Computed values

Mn2NiSi (I-4m2, No. 119); MACE-MPA-0 (machine-learned potential); V/N 11 Å3/atom